## CuAuF5 in C2/c, #15, O_{F} (next to 1 Au), substituted fraction x = 1/20
HSE06+D3(BJ) results
remark: doubtful: it includes the strain energy of another functional's geometry
substitutional energy: 3.0 eV

## ZnGaAlS4 in I-4, #82, Bi_{Zn}, substituted fraction x = 1/5
GGA-PBEsol results
substitutional energy: 3.2 eV

## SnGe3 in P-1, Pb substituting for Sn (next to 2 Ge and 2 Sn), 1 in 8
SevenNet-0 (machine-learned potential) results
substitutional energy: 0.4 eV

## Cu3AsSe4 in I-42m, #121, Ta_{Cu} (site 2 of 2), substituted fraction x = 1/15
HSE results
remark: doubtful: the run may have ended in a false, metastable or unconverged electronic or spin state
substitutional energy: 0.2 eV

## InAl2As2Sb in Pm, #6, Ga_{In} (next to 3 As and 1 Sb), substituted fraction x = 1/4
HSE results
remark: doubtful: it includes the strain energy of another functional's geometry
substitutional energy: -0.2 eV

## Cu2CdSiS4 in Pmn21, Na substituting for Cd, 1 in 4
SevenNet-0+D3(BJ) (machine-learned potential) results
substitutional energy: -0.9 eV

## CuCd2GaTe4 in I-42m, #121, Zn_{Cd}, substituted fraction x = 1/8
vdW-DF2 results
remark: doubtful: it includes the strain energy of another functional's geometry
substitutional energy: -0.1 eV

## VFe6Ga in P4/mmm, Al substituting for Ga, 1 in 4
GGA-PBEsol results
remark: doubtful
substitutional energy: -0.4 eV

## Cd5ZnS5Te in P3m1, Ag substituting for Cd (site 3 of 5), 1 in 20
r²SCAN results
substitutional energy: 1.7 eV

## EuCuOSe in P4/nmm, Ce substituting for Eu, 1 in 8
GGA-PBEsol results
substitutional energy: -1.9 eV

## W2IrCo in P4/mmm, #123, Cu_{Co}, substituted fraction x = 1/8
BEEF-vdW results
remark: doubtful: it includes the strain energy of another functional's geometry
substitutional energy: 0.8 eV

## BiSb5Te9 in P3m1, #156, Cd_{Bi}, substituted fraction x = 1/4
HSE06+D3(BJ) results
remark: doubtful: it includes the strain energy of another functional's geometry
substitutional energy: -0.1 eV

## Zr2TiNb3N6 in P3m1, #156, C_{N} (site 3 of 6), substituted fraction x = 1/24
r²SCAN results
substitutional energy: 1.7 eV

## Hf2VN3 in P-3m1, Ti substituting for V, 1 in 4
MS-PBEl results
remark: doubtful: it includes the strain energy of another functional's geometry
substitutional energy: -1.7 eV

## chalcostibite CuSbS2 in Pnma, W substituting for Cu, 1 in 8
r²SCAN results
substitutional energy: 2.5 eV

## Nb2Fe3Co in P63/mmc, #194, Zn_{Fe}, substituted fraction x = 1/18
r²SCAN results
substitutional energy: 0.0 eV